## ScTlF4 (space group No. 123)
DFT-PBEsol results
minimum optical phonon frequency ω_min at the Γ point (imaginary modes negative): -65.65 cm^-1
average electronic part of the relative permittivity: 2.779
n_avg (long-wavelength limit, mean over directions): 1.667
signed birefringence (n_ε − n_ω): -0.026